Simulation summary

- CaNiTa2N4 in Cmcm: r²SCAN density of electronic states at εF 0.25 per eV per atom